DFT results

| crystal | space group | case | theory | directional harmonic mean hole mass ⟨1/m<sub>h</sub>*⟩⁻¹ [m_e] |
|---|---|---|---|---|
| InScZnO<sub>4</sub> | No. 160 | +2% [11-20] uniaxial strain, lateral dimensions fixed | GGA-PBEsol | 1.963 |